Computed values

We ran r²SCAN+rVV10 on an F atom (bonded to B) of intact adsorbed BF3 on TiN(100) (clean surface) (surface concentration Γ = 0.86 nm⁻²) and found that its bond length F-B is 1.38 Å and its height above the adsorbate-free surface's top heavy atom is 2.4 Å.
We ran RPBE at r²SCAN's lattice on a pair made of F at the N position and B at the Ga position in hexagonal GaN (charge state 0, C_3v symmetry) and found that its bond length F-B (at the defect) is 1.461 Å.